DFT results

With PBE, we obtain for the orthorhombic Si2CN4 (100) surface [Aea2, No. 41] (11.1 Å thick layer) an ionization potential of 6.57 eV.